Crystal	Symmetry	Case	Method	Work function [eV]
tetragonal TiNi4P2(001) surface	#136	8.8 Å film	DFT-PBEsol	4.78
monoclinic Zr6N5(110) surface	#12	4.6 Å film	TASK	2.87
orthorhombic Ta5Sn(010) surface	#65	20.5 Å film	rev-vdW-DF2	5.16
monoclinic TaNi6Cu5(001) surface	#10	6.1 Å film	hybrid DFT (HSE06)	4.58
orthorhombic ScZrZn2(010) surface	#63	14.0 Å film	hybrid DFT (HSE06)	4.05
NiAs-type niobium monosulfide(11-20) surface	-	9.8 Å film	SG4	3.87
tetragonal MgMo4Ir5(110) surface	#123	5.9 Å film	DFT (r2SCAN)	4.66
tetragonal NbNi(110) surface	#123	7.6 Å film	HISS+SOC	4.02
ZrPd2In	-	(110) film, about 7 Å thick, with Ga for the outermost In	DFT-PBEsol	4.25
RuB2	Pmmn	(100) surface, 8.6 Å film	DFT-PBEsol	5.14
Ru2IrO6	-	(0001) slab, about 8 Å thick ({111} on the underlying cubic axes), with Se for the outermost O	rVV10	5.24
tetragonal Nb5W3(110) surface	#123	6.8 Å film	hybrid DFT (HSE06)	4.73